First-principles data

Task: estimate the DFT-r2SCAN result for AgSn2InTe4 [P2/m] (-1.5% biaxial strain in the (100) plane).
Answer: longest In bond length in the first coordination shell 3.062 Å and lattice strain Δd/d0 of the (100) planes 1.785 %

Task: estimate the BEEF-vdW result for Pd6Fe2V [Fmmm] (uniaxial [001] strain of -3%) (remark: doubtful).
Answer: magnetic moment per atom 0.6 μ_B/atom

Task: estimate the PET-OMAD-S (machine-learned potential) result for Ta2V3W [R-3m].
Answer: formation enthalpy -0.1 eV atom⁻¹

Task: estimate the RPA@r2SCAN result for V2NiCoP4 [P-3m1].
Answer: formation enthalpy -0.6 eV atom⁻¹

Task: estimate the DFT-HSE06 result for AlPbRh4Sc2 [P4/mmm].
Answer: cell volume per atom 16 Å³ per atom

Task: estimate the DFT-PBEsol result for BSiSbN4 [R3].
Answer: hole effective mass (harmonic mean over directions) 1.510 m0

Q: What does DFT (LDA) give for C7H8P4Te [P21]?
A: The hole effective mass (harmonic mean over directions) is 0.673 m0.

Task: estimate the DFT-r2SCAN result for Al6RhCoW4 [P-3m1].
Answer: average DOS within approximately ±0.4 eV of the Fermi level 0.429 states/eV per atom